cubic Lu2Ti2O7(100)/rock-salt SrPo(100) heterojunction / r²SCAN+rVV10 with HSE06 band edges / barrier height for holes going from Lu2Ti2O7 to SrPo: -3.15 eV / barrier height for electrons going from SrPo to Lu2Ti2O7: -0.370 eV
P-4m2 HgCdTe2(001) [zincblende (100)] on R-3m AgScO2(01-12) / r²SCAN+rVV10 with HSE06 band edges / barrier height for holes going from HgCdTe2 to AgScO2: 1.33 eV / barrier height for electrons going from AgScO2 to HgCdTe2: -1.76 eV